First-principles data

CdHg2Te3 (C2)
functional: r2SCAN meta-GGA
unit cell dimension a: 7.826 Å
unit cell dimension b: 4.801 Å
c-axis lattice parameter: 10.50 Å

GaInN2 (P3m1)
functional: DFT-LDA
unit cell dimension a: 3.319 Å
c-axis lattice parameter: 5.450 Å

ZrTiO4 (I-4m2)
functional: DFT (PBE)
unit cell dimension a: 3.915 Å
c-axis lattice parameter: 10.23 Å

hexagonal SeZn
functional: r2SCAN meta-GGA
unit cell dimension a: 3.998 Å
c-axis lattice parameter: 6.570 Å
theoretical density: 5.270 g/cm³
mean nearest-neighbor separation: 2.452 Å
shortest nearest-neighbor distance: 2.452 Å
measured: a = 3.98, c = 6.53 Å (wurtzite), density = 5.26 g/cm³ (wurtzite, 300 K)

BBaGaH2O3 (P6_3/m), germanium atom occupying a boron lattice site (Ge_{B}), 25% Ge-doped
functional: DFT (PBEsol)
unit cell dimension a: 5.134 Å
c-axis lattice parameter: 8.658 Å
avg. dopant–NN distance (3 neighbors): 1.776 Å
per-atom volume change ΔV/V0: 3.899 %

C3CrMoTa (P3m1), +1% biaxial strain in the (0001) plane
functional: DFT (PBE)
unit cell dimension a: 3.124 Å
c-axis lattice parameter: 7.280 Å

ordered Hf0.5Ti0.5O2 (Pmc2_1)
functional: r2SCAN meta-GGA
unit cell dimension a: 3.865 Å
unit cell dimension b: 9.296 Å
c-axis lattice parameter: 6.155 Å

NZr (I4/mmm), molybdenum atom occupying a zirconium lattice site (Mo_{Zr}), -0.75% (001) epitaxial strain, dopant fraction 1/16
functional: DFT (PBE)
unit cell dimension a: 3.224 Å
c-axis lattice parameter: 4.585 Å
avg. dopant–NN distance (6 neighbors): 2.297 Å
per-atom volume change ΔV/V0: -0.585 %

GaMgRuZr (F-43m)
functional: DFT (PBEsol)
unit cell dimension a: 6.428 Å

AlN (Fm-3m), O substituting for N, 1 in 27
functional: DFT (PBE)
unit cell dimension a: 4.093 Å
avg. dopant–NN distance (6 neighbors): 2.112 Å
per-atom volume change ΔV/V0: 1.232 %

ordered GaP0.5Sb0.5 (P3m1), lead atom occupying a gallium lattice site (Pb_{Ga}) (next to 3 P and 1 Sb), 1 out of 18
functional: r2SCAN meta-GGA
unit cell dimension a: 4.124 Å
c-axis lattice parameter: 6.783 Å
avg. dopant–NN distance (4 neighbors): 2.800 Å
per-atom volume change ΔV/V0: 2.445 %

ordered Cd0.25Hg0.75S (P-43m)
functional: DFT (PBE)
unit cell dimension a: 5.984 Å
theoretical density: 6.530 g/cm³
mean nearest-neighbor separation: 2.579 Å
average distance between Hg and its 4 nearest neighbours: 2.599 Å